DFT results

GaAlP2 [R3m]
functional: PET-OMAD-S (machine-learned potential)
B0: 81 GPa

ordered Cs0.5K0.5Br [R-3m, #166]
functional: PET-MAD-S 1.6+D3(BJ) (machine-learned potential)
B0: 14 GPa

NaSbSeTe [R3m, #160]
functional: GGA-PBEsol
B0: 35 GPa

SnSi5C6 [Pm]
functional: PET-MAD-S 1.6 (machine-learned potential)
B0: 197 GPa